First-principles data

When trigonal EuMg2FeH8 (P-3m1, No. 164) is calculated with DFT-r2SCAN, the nearest neighbours (Fe–H) is 1.56 Å, the nearest neighbours (Mg–H) is 1.91 Å and the nearest neighbours (Eu–H) is 2.58 Å. When BiInS3 (Ama2) is calculated with r2SCAN+rVV10, the electron mass (along a) is 0.23 m_e, the electron mass (along b) is 0.35 m_e and the electron mass (along c) is 0.82 m_e.